crystal	case	method	remark	result
bare amorphous HfO2	reaction MoF6 → MoF5* + F*, 1.19 nm² cell, gas at 10 Pa	transition-state theory on rev-vdW-DF2//r²SCAN+rVV10	this method missed its lab check on sticking probabilities; a higher saddle may lie on the way; a lower, reacted state exists; an upper limit; no saddle was found; one patch of a glass that a learned potential made	log10 of the reaction probability per collision (250 °C) 0.0
methylated amorphous SiO2 with 2.8 Si-CH3/nm² and 1.4 OH/nm² (model of SiOCH)	reaction O-H* + Mn(iPr-amd)2 → O-Mn(iPr-amd)* + HiPr-amd (Mn(iPr-amd)2 = bis(N,N'-diisopropylacetamidinato)manganese), in-plane cell area 1.45 nm², pressure of the gas 10 Pa	transition-state theory on r²SCAN+rVV10	this method missed its lab check on sticking probabilities; an upper limit; no saddle was found; one patch of a glass that a learned potential made; the slab may have a lower form	log10 of the reaction probability per collision (250 °C) 0.0
bare TiN(100)	reaction [C3H7O]* + MoO2Cl2 → Cl* + [C3H7O]MoO2Cl at a full inhibitor layer of isopropanol (bound by iPrOH → C3H7O* + ½ H2; 5.0 per nm²), 1.78 nm² cell, gas at 10 Pa	transition-state theory on rev-vdW-DF2//r²SCAN+rVV10	not checked against measurements; from a constrained structure, not a true saddle; the products lie above the transition state; the top may be a constrained point on the way into the layer; with estimated vibrations	log10 of the reaction probability per collision (400 °C) -11.0
clean tungsten (110) surface	reaction Mo(PhEt)2 → C16H19Mo* + H* (by C-H scission; Mo(PhEt)2 = bis(ethylbenzene)molybdenum) at a full inhibitor layer of aniline (bound by aniline → C6H6N* + ½ H2; 2.7 per nm²), less one molecule per cell,, in-plane cell area 1.48 nm², pressure of the gas 10 Pa	transition-state theory on r²SCAN+rVV10	not checked against measurements; a structure isn't fully relaxed; with estimated vibrations	log10 of the reaction probability per collision (250 °C) 0.0